Relaxed structures from a DFT study of Na on Al's site in Ga3AlAs4 (P-43m)

They can include metastable forms and reference structures, such as a clean host or a free molecule. Learned potentials proposed many of the starting structures, and made any amorphous part.

A periodic cell (Al5As24Ga18Na, net moment 2 μB), relaxed in DD-RSH-CAM:
48
Lattice="-5.6712 -5.6712 5.6712 -5.6712 5.6712 5.6712 -5.6712 0 -11.3425" pbc="T T T"
As -9.949 -1.44 -7.062
As -7.115 1.359 -7.106
Na -11.336 -5.229 -5.657
Ga -8.424 -2.808 -5.716
Al -5.655 0.006 -5.712
Ga -8.544 2.822 -5.735
As -7.04 -1.389 -4.258
As -9.932 1.405 -4.271
As -4.275 1.412 -4.288
As -9.616 -3.996 -3.94
Ga -2.901 -0.098 -2.906
Ga -8.52 -0.007 -2.859
Ga -11.396 2.815 -2.872
Ga -11.394 -2.809 -2.762
Ga -14.188 -0.106 -2.807
Ga -5.683 2.823 -2.846
As -4.255 -1.454 -1.389
As -9.931 -1.382 -1.379
As -12.755 1.365 -1.424
As -7.094 1.399 -1.435
As -9.95 4.206 -1.419
Ga -8.507 -2.835 -0.002
Al -11.352 0.013 0.039
Al -5.663 0.014 -0.038
Ga -8.509 2.808 -0.004
As -12.761 -1.454 1.386
As -7.083 -1.385 1.378
As -9.92 1.4 1.433
As -4.259 1.367 1.423
As -7.071 4.205 1.413
Ga -5.619 -2.813 2.761
Ga -2.83 -0.109 2.804
Ga -11.333 2.824 2.842
Ga -14.115 -0.098 2.902
Ga -8.496 -0.01 2.855
Ga -5.623 2.819 2.868
As -7.387 -4.009 3.945
As -9.976 -1.39 4.256
As -12.74 1.412 4.285
As -7.085 1.405 4.266
As -4.289 4.261 4.281
Ga -8.59 -2.809 5.707
Al -11.363 0.003 5.709
Al -5.675 -0.004 5.671
Ga -8.475 2.818 5.729
As -7.069 -1.441 7.06
As -9.903 1.357 7.101
As -7.06 4.255 7.059
